Simulation summary

formula	symmetry	system	method	remark	result
zincite (zinc(II) oxide)	-	copper–nitrogen complex (Cu(Zn)–N(O)), charge +2, spin 1, about Cs symmetry, nucleus: Cu with 2 O at 1.85 Å and 1 N at 1.87 Å, part of the defect, 1.87 Å from the atom with the most spin	PBEsol on HSE06 geometries	not checked against measurements	quadrupole coupling eQVzz/h of ⁶³Cu -23.2 MHz
gas-phase dissociative ionization e⁻ + SiEtF2 → SiF2⁺ + C2H5 + 2 e⁻	-	-	r2SCAN-D4//ωB97X-D3(BJ)	not checked against measurements	thermochemical threshold energy at 0 K 12.18 eV
Ru(CH2CHCHCH2)(CO)2* dissociation into Ru(CO)2* and CH2CHCHCH2* on Ru(0001)	-	-	harmonic transition-state theory on RPBE//rev-vdW-DF2	the saddle has no imaginary mode on a rigid slab	log10 of the forward rate constant in s⁻¹ (200 °C) 6.8; log10 of the forward rate constant in s⁻¹ (300 °C) 7.9; log10 of the forward rate constant in s⁻¹ (400 °C) 8.6; log10 of the backward rate constant in s⁻¹ (300 °C, per site at unit coverages) 9.2
gaseous CF3NF2	-	name: pentafluoromethylamine	PBE0-D3(BJ)//ωB97X-D3(BJ)	-	vertical ionization energy 12.37 eV; adiabatic ionization energy 11.03 eV
aqueous species VOCl2(H2O)3⁺	-	singlet with a distorted octahedral ligand arrangement	ωB97M-V/SMD//B3LYP-D4 with no outer waters	-	intrinsic atomic orbital charge on V 1.31 e; mean intrinsic atomic orbital charge per Cl ligand -0.32 e; mean intrinsic atomic orbital charge per water ligand 0.20 e; intrinsic atomic orbital charge on the oxo ligand -0.27 e; intrinsic atomic orbital charge on the most positive H 0.457 e
gas-phase dissociative ionization e⁻ + BH2Me → BH2⁺ + CH3 + 2 e⁻	-	-	CCSD(T)//ωB97X-D3(BJ)	not checked against measurements	thermochemical threshold energy at 0 K 12.67 eV
monoclinic hafnium dioxide	-	tellurium substituting for oxygen, O site with Hf coordination number 3 and average bond distance 2.08 Å, supercell moment 1 μB for charge +1, 0 μB for charge 0	DFT (r2SCAN)	it has rearranged away from the named sites; one charge is never the lowest (negative U); the host also self-traps holes; such energies were too low in their lab check	vertical emission energy if radiative (hole capture at charge 0) 1.10 eV; vertical photoionization energy (hole release from charge +1) 3.03 eV
MoSi2-type Zr2Cu	-	cell and coordinates from the r²SCAN meta-GGA	r2SCAN + spin-orbit coupling	the lattice has imaginary phonons at 295 K in one or more functionals	product ρλ of resistivity and mean free path (constant mean free path, along a) 14.1 ×10⁻¹⁶ Ω m²; product ρλ of resistivity and mean free path (constant mean free path, along c) 23.0 ×10⁻¹⁶ Ω m²; product ρλ of resistivity and mean free path (constant mean free path, from the conductivity's mean over directions) 16.2 ×10⁻¹⁶ Ω m²
adsorbate-free Cu(111) surface	-	ordered monolayer of the phosphonic acid C18H39O3P (R-PO(OH)2 → RPO3H* + ½ H2, R = octadecyl), 4.55 molecules/nm², 1 per cell	BEEF-vdW on rev-vdW-DF2 geometries	this kind of calculation missed its lab check; such changes were mostly too negative	change in work function on coating -0.84 eV
W(110) (clean surface)	-	reaction HfCl4 → HfCl3* + Cl* at a full inhibitor layer of 3-hexyne (bound by hexyne → C6H9* + ½ H2; 3.4 per nm²), less one molecule per cell,, in-plane cell area 1.48 nm², pressure of the gas 10 Pa	transition-state theory on r2SCAN+rVV10	not checked against measurements; from a constrained structure, not a true saddle; the top may be a constrained point on the way into the layer; with estimated vibrations	log10 of the net rate per site in s⁻¹, ignoring competing reactions (150 °C) 3.8; log10 of the net rate per site in s⁻¹, ignoring competing reactions (250 °C) 3.2; log10 of the net rate per site in s⁻¹, ignoring competing reactions (350 °C) 2.2
gas-phase DEA channel HfCl2(OH)2 + e⁻ → HfCl2(OH) + OH⁻	-	-	r2SCAN-D4//ωB97X-D3(BJ)	not checked against measurements	thermochemical threshold energy at 0 K 4.01 eV
TiSi2	Fddd	free-standing 0.64 nm thick (001) film, with a the shortest axis and c the longest, 3 atomic layers, with 5.1 Cl atoms/nm² adsorbed in an ordered layer on the top face, 300 K, current along [100]	PBEsol on rescaled r2SCAN geometries	not checked against measurements	ballistic conductance per width 4.56 G₀/nm; ballistic conductance per cross-sectional area 0.554 ×10¹⁵ S/m²; ratio to the bulk's ballistic conductance per area 0.825; ratio to the bulk's conductivity (at the same constant relaxation time) 0.366; ratio to the clean film's ballistic conductance (along the same crystal direction) 0.891
the reaction MoH2Cp2* + H* → MoHCp2* + H2* on Mo(111)	-	-	r2SCAN+rVV10//rev-vdW-DF2	this method puts whole depositions too far uphill	reaction energy (each species adsorbed separately) -0.57 eV
a shorted capacitor of tetragonal (P4mm) BaTiO3 (001) between RuO2-ended SrRuO3(001) electrodes	-	17 cation planes thick, ending in BaO, cubic perovskite SrRuO3 strained to fit the film, abrupt single-domain model, with Pb in place of all the outermost cations at its top interface, polarized toward the top interface, planes counted from the interface that the polarization points away from	r2SCAN+rVV10	not checked against measurements	density of states at the Fermi level in cation plane 7 8.6e-07 per eV per cation; density of states at the Fermi level in cation plane 8 1.3e-06 per eV per cation; density of states at the Fermi level in cation plane 9 1.4e-07 per eV per cation; density of states at the Fermi level in cation plane 10 1.4e-05 per eV per cation; density of states at the Fermi level in cation plane 11 1.7e-06 per eV per cation; density of states at the Fermi level in cation plane 12 0.00025 per eV per cation
InP (space group F-43m) doped with 6.1×10²⁰ cm⁻³ Te occupying 3.12% of the P sublattice	-	neutral dopants in a periodic supercell, lattice constants fixed at the undoped r2SCAN+rVV10 values, without SOC	DFT (r2SCAN)	the same calculation in HSE06 missed its lab check	calculated change in the band gap on doping (between the host-like band edges) 0.013 eV
TiN/W(100) interface with a thin melt-quenched TiN layer on bcc W	-	areal atomic density of layer 44 nm⁻², 2 samples averaged, 161 Å² periodic surface cell	DFT (r2SCAN)	not checked against measurements; a learned potential made the layer; the bare face reconstructs in this cell; so thin a layer can crystallize, which makes the result depend on the cell; a lower electronic state was found but not used	fraction of reflected electrons that keep their in-plane wavevector 0.41; fraction of electrons reflected into another band 0.37
pristine GaAs (110) facet	-	Br atom (bonded to Ga of the surface) of reacted HBr (split into Br (on Ga) and H (on As)), coverage = 0.74/nm2	PBEsol ΔSCF on r2SCAN+rVV10 geometries	not checked against measurements; other products may be lower	core-level Br 3d5/2 binding-energy shift (relative to Br bonded to H in gaseous HBr) -4.27 eV
the reaction Rh(acac)3* → Rh(acac)2* + acac* on Rh(111) precovered with 3.8 NH per nm²	-	1.57 nm² cell, acac: acetylacetonate	optB88-vdW//rev-vdW-DF2	the same calculation in rev-vdW-DF2 missed its lab check on clean surfaces' barriers; only an estimate, as no saddle converged; the clean surface's value is doubtful	energy of the transition state less that on the clean surface, both relative to the gas 1.44 eV
gas-phase reaction SiH3Et → SiH2Et + H	-	-	a collision-limit estimate on ωB97M-V//PBE0-D3(BJ)	not checked against measurements	log10 of an upper bound on the high-pressure rate constant in s⁻¹ (200 °C) -26.3; log10 of an upper bound on the high-pressure rate constant in s⁻¹ (300 °C) -18.7; log10 of an upper bound on the high-pressure rate constant in s⁻¹ (400 °C) -13.4
bare RuAl(110)	-	surface Ru atom (bonded to 6 Al and 4 Ru, and to C and O of the adsorbate; level with the adsorbate-free surface's top heavy atom) beside intact adsorbed acetone, coverage 1.00 per nm²	r2SCAN ΔSCF on r2SCAN+rVV10 geometries	its lab check passed, but had no case like this	core-level Ru 3d5/2 binding-energy shift (relative to the substrate's own line) 0.50 eV; initial-state part of the Ru 3d5/2 shift (relative to the substrate's own line) 0.47 eV; final-state (screening) part of the Ru 3d5/2 shift (relative to the substrate's own line) 0.03 eV
cubic trimolybdenum silicide(210) surface	#223	outer planes as cut: Si/Mo/Mo4Si/Mo at depths of 0.0/0.5/1.1/1.6 Å	rev-vdW-DF2	not checked against measurements	surface energy (at mid-range chemical potentials) 2.8 J/m2; surface energy (Si-poor limit) 2.8 J/m2; surface energy (Si-rich limit) 2.7 J/m2
amorphous In-Ga-Zn oxide (In:Ga:Zn = 1:3:2)	-	O atom (bonded to 3 Ga at 1.83 to 2.11 Å), defect-free, quenched sample 3	HSE06 on r2SCAN geometries	such values missed their lab check; a learned potential made the glass	quadrupole coupling C_Q of ¹⁷O 3.88 MHz
reaction ScCp3* → Sc(cyclo[CCHCHCHCH])Cp2* + H* on Al/Sc-terminated Al3Sc(111)	-	-	rev-vdW-DF2	this method puts whole depositions too far uphill; the surface itself rearranges	reaction energy (each species adsorbed separately) -0.98 eV
the gas-phase dissociative ionization e⁻ + HfCl(OH)2 → Hf(OH)2 + Cl⁺ + 2 e⁻	-	-	ωB97M-V//ωB97X-D3(BJ)	not checked against measurements	thermochemical threshold energy at 0 K 18.02 eV
amorphous In-Ga-Zn oxide (In:Ga:Zn = 4:2:3)	-	O atom (bonded to 1 In and 2 Ga; 2.95 Å from the defect) at interstitial H (charge -1; as H on metal; nearest metals In at 2.0 Å, In at 2.0 Å, In at 2.3 Å, Zn at 3.0 Å and Zn at 3.0 Å)	DFT (r2SCAN)	such values missed their lab check; a learned potential made the glass; usually not the lowest form at this charge; includes a lasting rearrangement of the glass	quadrupole coupling C_Q of ¹⁷O 5.14 MHz; field-gradient asymmetry η 0.45
2H-MoSe2 (P63/mmc) with a substitutional Ta_Mo density of 6.7×10²⁰ cm⁻³ (4.17% of the Mo sublattice)	-	non-SOC calculation, bulk layered phase, ordered array of charge-neutral dopants, undoped lattice constants from r2SCAN+rVV10	TASK on r2SCAN+rVV10 geometries	the same calculation in HSE06 missed its lab check	optical effective mass (undoped host with as many holes in rigid bands) 0.949 m_e; unscreened plasma energy (undoped host with as many holes in rigid bands) 0.989 eV
interstitial vanadium inside the layer in free-standing monolayer 2H-WSe2	-	-	hybrid DFT (HSE06)	the same atoms are lower as another defect; such values missed their lab check	transition level above valence band (+1/0) 1.00 eV; transition level below conduction band (+1/0) 1.08 eV; transition level relative to the vacuum level (+1/0) -4.48 eV; transition level above valence band (0/-1) 2.10 eV; transition level below conduction band (0/-1) -0.03 eV; transition level relative to the vacuum level (0/-1) -3.37 eV
low-density amorphous InGaZnO4 (5.53 g/cm³)	-	O atom (bonded to 1 In and 2 Ga; 2.86 Å from the defect) at an O vacancy holding one H (charge -1; as H on metal; the missing O was bonded to 3 In and 1 Ga; nearest metals Zn at 1.4 Å, In at 1.8 Å, In at 2.3 Å, Ga at 3.0 Å and Ga at 3.5 Å)	DFT (r2SCAN)	not checked against measurements; a learned potential made the glass; metals trap two of the electrons, and in HSE06 such forms are almost never as stable as charge +1; includes a lasting rearrangement of the glass; without the cell's charged background, about 0.2 eV higher per unit of positive charge; with the core hole its sign may differ	initial-state O 1s binding-energy shift (relative to its element's mean in the defect-free film) 0.87 eV; initial-state O 1s binding-energy shift (relative to the same atom without the defect) 0.28 eV
the gas-phase protolysis Ru(C2H5)Cp(CO)2 + HI → Ru(C2H5)I(CO)2 + CpH	-	-	r2SCAN-D4//ωB97X-D3(BJ)	the same calculation in ωB97M-V missed its lab check on activation energies	activation enthalpy at 298 K (from separated reactants, singlet path) 95.6 kJ/mol
SnCl4 adsorbed on OH-terminated amorphous Al2O3 (7.2 OH nm⁻²)	-	0.90 intact molecules per nm²	r2SCAN+rVV10	one small patch, and a learned potential made the glass; the surface is metastable, as it has a lower form	net Bader charge on the adsorbate -0.16 e; vacuum level shift on adsorption 1.05 eV
amorphous In-Ga-O with In:Ga = 3:1	-	O atom (bonded to 3 In and 1 Ga; 3.37 Å from the defect) at interstitial H (charge -1; as H on metal; nearest metals In at 1.8 Å, In at 2.0 Å, Ga at 2.8 Å, In at 3.0 Å and Ga at 3.7 Å)	DFT (r2SCAN)	such values missed their lab check; a learned potential made the glass; usually not the lowest form at this charge	quadrupole coupling C_Q of ¹⁷O 2.53 MHz; field-gradient asymmetry η 0.56
surface dissociation step CH3* + * → CH2* + H* on Al/Ni-terminated NiAl(110)	-	-	rev-vdW-DF2	-	C-H distance in the transition state (breaking bond) 1.88 Å; magnitude of the transition state's imaginary frequency (rigid slab) 677 cm-1; net Bader charge on the adsorbate in the transition state -0.82 e; zero-point correction to the forward barrier -0.15 eV